Calculated properties

hydroxylated α-cristobalite SiO₂(101) (single silanols, 4.9 OH/nm²), band of the Si-O stretch of OH bonded to Ir and Si (one mode per cell) at the reacting site after the step O-H* + Ir(EtCp)(cod) → O-Ir(cod)* + EtCpH (cod = 1,5-cyclooctadiene), 1.6 nm² cell by r2SCAN+rVV10 (remark: the product may have lower forms) → d_avg of the bonds involved in the stretching mode 1.666 Å, bond-projected interatomic force constant in Cartesian coordinates 20.2 eV/Å², contrib. of named motion to band 64 %